First-principles data

NiAl (CsCl prototype), Σ3 (112)[11̄0] symmetric tilt grain boundary, Mn on Ni site, Γ = 1/0.80 atoms/nm² by DFT (r2SCAN) (remark: not checked against measurements) → minimum segregation energy over all sites, relative to a substitutional site in bulk NiAl (negative if bound) -0.33 eV